Computed values

With TASK, we obtain for GaAlB2N4 (Cm) a m_e* of 0.43 m_e.

With DFT (r2SCAN), we obtain for LiCrSe2 (R3m) a m_e* of 0.65 m_e.

Calculations on O4Sr3Zn (Cmmm) with DFT-LDA yield a m_e* of 0.29 m_e.

With DFT (PBEsol), we obtain for HgPbS2 (P-4m2) a m_e* of 0.26 m_e.

With PBEsol+D3(BJ), we obtain for Ba2CdGa2O6 (C2/m) a m_e* of 0.34 m_e.

With DFT (PBEsol), we obtain for Ba2H2S (I4/mmm) a m_e* of 0.50 m_e.

Calculations on N2SiZn (I-42d) with TASK yield a m_e* of 0.36 m_e.

With DFT (r2SCAN), we obtain for Hg2MgS3 (Cmc21) a m_e* of 0.15 m_e.

Calculations on Pb5Se4Te (Immm) with DFT (r2SCAN) (remark: doubtful) yield a m_e* of 0.16 m_e.

Calculations on Mg3O12Si4Zn (C2) with DFT (PBEsol) yield a m_e* of 0.49 m_e.

With DFT (r2SCAN), we obtain for FLi2RbTe (P4/mmm) a m_e* of 0.35 m_e.

With MS0, we obtain for HfO3Sn (R-3c) a m_e* of 0.39 m_e.

Calculations on Cd2ISb (I-42d) with DFT (r2SCAN) yield a m_e* of 0.11 m_e.

With HLE17, we obtain for ZrGeO4 (I41/amd) a m_e* of 1.10 m_e.

With DFT (PBEsol), we obtain for AgSe2Y (P3m1) a m_e* of 0.20 m_e.

With DFT (PBEsol), we obtain for BaPb2O3 (C2/c) a m_e* of 0.71 m_e.

Calculations on Ca3PbSe6Sn2 (C2/m) with hybrid DFT (HSE06) (remark: doubtful: the gap is so narrow that the bands may be inverted) yield a m_e* of 0.08 m_e.

Calculations on CsRbLi2S2 (P4mm) with DFT (r2SCAN) (remark: doubtful) yield a m_e* of 0.36 m_e.

Calculations on Ba2H6Zn (P-3m1) with DFT (PBEsol) yield a m_e* of 0.36 m_e.

Calculations on GaIn2N5Y2 (R-3m) with DFT (r2SCAN) yield a m_e* of 0.17 m_e.

Calculations on MgSnS2 (P63mc) with rVV10 yield a m_e* of 0.42 m_e.

With TASK, we obtain for Cl5CsMgRb2 (Immm) a m_e* of 0.49 m_e.

Calculations on Al2As6Ga5P (R3m) with HISS+SOC (remark: doubtful) yield a m_e* of 0.21 m_e.

With MS1, we obtain for RbKLi2Se2 (P4mm) a m_e* of 0.31 m_e.

With DFT (PBEsol), we obtain for Al5As5In2Sb2 (R3m) a m_e* of 0.06 m_e.

Calculations on Ba5Bi2OTe (P4/mmm) with DFT (r2SCAN) yield a m_e* of 0.25 m_e.

Calculations on Ga3InSb4 (Pmm2) with TASK yield a m_e* of 0.03 m_e.

Calculations on Sr2La2Ag2Se3S3 (Cm) with PBEsol+D3(BJ) yield a m_e* of 0.43 m_e.

Calculations on Zn4STe3 (P3m1) with PBEsol+D3(BJ) yield a m_e* of 0.14 m_e.

Calculations on S6Se2Sn3Ti (R-3m) with DFT (r2SCAN) yield a m_e* of 0.56 m_e.

With TASK, we obtain for AuInLiSc (F-43m) a m_e* of 0.68 m_e.

Calculations on CdMg2S2Te3Zn2 (Cm) with DFT (PBEsol) yield a m_e* of 0.14 m_e.